a Si vacancy near the interface of HfO2 on Si(001), 0.3 Å into the Si from interface 2, the lower (001) face of Si against HfO2, at a site bonded to 2 O + 2 Si
functional: HSE06
remark: one site in one model; this method missed its lab check
Fermi contact coupling of 29Si at the atom carrying the most spin, charge state -1: -481.7 MHz

interstitial H atom near the interface of a Si₃N₄ layer on Si(111), 0.9 Å into the amorphous Si3N4 from interface 1, bonded to 1 N at charge +1, bonded to 1 N at charge -1
functional: HSE06
remark: one site in one model; the H stays a proton, with its electrons on the stack's own atoms; this method missed its lab check
Fermi contact coupling of 29Si at the atom carrying the most spin, charge state 0: -109.5 MHz

O vacancy close to the o-HfO₂(100)/a-SiO₂ heterointerface, 0.3 Å into the orthorhombic HfO2 from interface 1, at a site bonded to 2 Hf + 1 Si
functional: HSE06
remark: one site in one model; this method missed its lab check
Fermi contact coupling of 29Si at the atom carrying the most spin, charge state -1: 9.9 MHz

O vacancy with added H and OH near the interface of SiO2 on the polar faces of 4H-SiC, 0.9 Å into the amorphous SiO2 from interface 1, the Si face, (0001), of 4H-SiC against SiO2
functional: HSE06
remark: one site in one model; this method missed its lab check
Fermi contact coupling of 29Si at the atom carrying the most spin, charge state -1: -53.0 MHz

V_Si near the interface of HfO₂/SiO₂ on Si₀.₅Ge₀.₅(001) strained to Si, 7.4 Å into the Si0.5Ge0.5 from interface 1, the upper (001) face of Si0.5Ge0.5 against SiO2, at a site bonded to 4 Si
functional: HSE06
remark: one site in one model; this method missed its lab check
Fermi contact coupling of 29Si at the atom carrying the most spin, charge state -1: -510.6 MHz

a Ge vacancy near the interface of SiO2 on relaxed Si0.25Ge0.75(001), 6.1 Å into the Si0.25Ge0.75 from interface 2, at a site bonded to 3 Ge + 1 Si
functional: HSE06
remark: one site in one model; this method missed its lab check
Fermi contact coupling of 29Si at the atom carrying the most spin, charge state +1: -303.3 MHz

a Si vacancy near the interface of SiO2 on relaxed Si0.5Ge0.5(001), 1.8 Å into the Si0.5Ge0.5 from interface 2, at a site bonded to 1 Ge + 1 O + 2 Si
functional: HSE06
remark: one site in one model; this method missed its lab check
Fermi contact coupling of 29Si at the atom carrying the most spin, charge state -1: -434.3 MHz

interstitial H atom near the interface of a Si₂N₂O layer on Si(001), 0.5 Å into the Si from interface 1, bonded to 1 Si at charge +1, bonded to 1 Si at charge -1
functional: HSE06
remark: one site in one model; this method missed its lab check
Fermi contact coupling of 29Si at the atom carrying the most spin, charge state 0: -305.5 MHz